Simulation summary

Within r2SCAN meta-GGA, cubic BSb (F-43m, No. 216) is found to have a magnetic moment of 0.00 μ_B/atom. Within r2SCAN+U+rVV10, trigonal BiNi2Re2SbO14 (P3, No. 143) is found to have a magnetic moment of 0.00 μ_B/atom.